First-principles data

## unsupported ML h-BN, one impact of a neutral 25 eV Cl atom, θ = 0°, impact parameters 0.71 Å to the topmost B and 0.73 Å to the topmost N, T = 0 K, depth z positive into the slab from the highest host atom, z < 0 above it
r²SCAN molecular dynamics results
remark: one trajectory, not a mean
potential energy gained by the system at time 323.4 fs: 7.63 eV
potential energy gained by the system at time 364.9 fs: 7.44 eV

## Cu(111) loaded with 9.1 Cl per nm², starting from the bare surface, one impact of a neutral 25 eV Ar atom, θ = 0°, aim point 0.1 Å from the topmost Cu atom, impact parameters 1.83 Å to Cl at 1.6 Å above the top and 1.97 Å to Cl at 1.6 Å above the top, T = 0 K, depth positive below the host's topmost atom and negative above
r²SCAN molecular dynamics results
remark: one trajectory, not a mean
potential energy gained by the system at time 1.2 fs: -0.02 eV
potential energy gained by the system at time 7.1 fs: 0.13 eV
potential energy gained by the system at time 13.1 fs: 1.18 eV
potential energy gained by the system at time 19.3 fs: 4.92 eV
potential energy gained by the system at time 26.5 fs: 10.25 eV
potential energy gained by the system at time 38.6 fs: 11.89 eV

## restructured clean monoclinic HfO2(001) slab, recoil ejection of Hf from the surface, one trajectory, Hf atom with 5 Hf-O bonds to the surface, 0.92 Å down from the highest atom, given 41.04 eV at 50° from the outward surface normal, random unshadowed azimuth, cell area 1.06 nm², T = 0 K
r²SCAN molecular dynamics results
remark: may be off, as the trajectory didn't conserve energy well
potential energy gained by the system at time 113.46 fs: 16.35 eV
potential energy gained by the system at time 140.83 fs: 17.95 eV
potential energy gained by the system at time 188.01 fs: 18.53 eV
potential energy gained by the system at time 240.77 fs: 19.94 eV

## slab of Si(100)-(2×1) with each dimer atom capped by one H and 5.1 caps per nm² subsequently exchanged for I, recoil ejection of I from the surface, single recoil event of 4.136 eV, outermost I knocked outward at 0° to the surface normal, 1 I-Si bond to the substrate, 1.18 nm² supercell at 0 K
r²SCAN molecular dynamics results
potential energy gained by the system at time 22.79 fs: 0.66 eV
potential energy gained by the system at time 44.79 fs: 1.40 eV
potential energy gained by the system at time 73.39 fs: 2.33 eV
potential energy gained by the system at time 112.99 fs: 3.15 eV
potential energy gained by the system at time 165.79 fs: 2.97 eV

## rearranged form of amorphous Si3N4 with F and NH, one impact of a neutral 5 eV H atom, incident along the normal, aimed at a point 0.1 Å from the highest Si atom, on a line that passes 0.69 Å from F 0.6 Å above the top and 0.10 Å from Si 0.8 Å below the top, slab at 0 K, depths below the host's highest atom, negative above it
r²SCAN molecular dynamics results
remark: the total energy wasn't well conserved; one trajectory, not a mean; a learned potential made the glass
potential energy gained by the system at time 0.3 fs: -0.01 eV
potential energy gained by the system at time 2.3 fs: 0.03 eV
potential energy gained by the system at time 4.4 fs: 0.35 eV
potential energy gained by the system at time 6.6 fs: 1.69 eV
potential energy gained by the system at time 9.5 fs: 2.70 eV
potential energy gained by the system at time 12.3 fs: 1.15 eV

## initially bare W(110), then modified (added O: 4.7 per nm²), recoil ejection of WO from the surface, kick along the outward normal to the group WO as a whole with ligands that it shared with its neighbours, which has 10 W-W, 1 W-O and 2 O-W bonds to the surface and whose W lies 1.15 Å below the highest atom, 0.85 nm² cell at 0 K, one trajectory after a recoil of 16.07 eV
r²SCAN molecular dynamics results
potential energy gained by the system at time 14.51 fs: 2.01 eV
potential energy gained by the system at time 29.15 fs: 3.58 eV
potential energy gained by the system at time 44.85 fs: 5.07 eV
potential energy gained by the system at time 62.08 fs: 7.08 eV
potential energy gained by the system at time 80.08 fs: 8.35 eV
potential energy gained by the system at time 104.08 fs: 10.92 eV

## surface of amorphous InGaZnO4, initially bare, with 12.0 HCl per nm² added, recoil ejection of Ga(OH2) from the surface, individual trajectory after a 20.41 eV surface-normal kick toward the vacuum on Ga(OH2) as a whole, linked to the slab by 4 Ga–O bonds, its Ga located 6.90 Å below the uppermost atom, 1.16 nm² cell at 0 K
r²SCAN molecular dynamics results
remark: may be off, as the trajectory didn't conserve energy well; a learned potential made the glass
potential energy gained by the system at time 194.66 fs: 9.19 eV
potential energy gained by the system at time 209.63 fs: 9.19 eV
potential energy gained by the system at time 227.03 fs: 9.32 eV
potential energy gained by the system at time 244.05 fs: 9.44 eV
potential energy gained by the system at time 261.06 fs: 9.20 eV

## chlorinated α-Al2O3(0001), with 5.1 terminal Cl and 5.1 bridging OH per nm², recoil ejection of Cl from the surface, kick along the outward normal to the Cl atom, which has 1 Cl-Al bond to the surface and is outermost, 1.37 nm² cell at 0 K, one trajectory after a recoil of 6.463 eV
r²SCAN molecular dynamics results
potential energy gained by the system at time 8.8 fs: 1.09 eV
potential energy gained by the system at time 19.3 fs: 2.56 eV
potential energy gained by the system at time 31.3 fs: 3.77 eV
potential energy gained by the system at time 47.8 fs: 4.80 eV
potential energy gained by the system at time 67.3 fs: 5.32 eV

## bare Mo(110) slab, one impact of a neutral 25 eV He atom, incident perpendicular to a 0 K slab, targeted 0.1 Å from the uppermost Mo atom, undeflected path passing 0.10 Å from a top Mo atom and 1.47 Å from one 2.1 Å below the top, depths positive below and negative above the uppermost host atom
r²SCAN molecular dynamics results
remark: one trajectory, not a mean
potential energy gained by the system at time 11.8 fs: 0.62 eV
potential energy gained by the system at time 13.8 fs: 0.30 eV
potential energy gained by the system at time 15.9 fs: 0.25 eV
potential energy gained by the system at time 57.6 fs: 2.09 eV
potential energy gained by the system at time 99.6 fs: 2.35 eV